Calculated properties

Q: What does PBE0 give for SiSn in P-3m1, no. 164 (+2% uniaxial strain along [11-20]) (remark: doubtful)?
A: The calculated smallest direct gap is 1.310 eV.

Task: estimate the hybrid DFT (HSE06) result for Y2Si2O7 in P21/m (-1% biaxial strain in the (001) plane).
Answer: calculated smallest direct gap 7.206 eV